{"formula": "InGaAl2N4", "sg": "R-3m", "case": "at 5 GPa", "xc": "r²SCAN", "calculated bandgap energy [eV]": 2.89}
{"formula": "FeIr2Rh", "sg": "I-4m2", "case": "at 4 GPa", "xc": "HSE", "softest optical mode frequency at q = 0 (negative if unstable) [cm-1]": 141.9}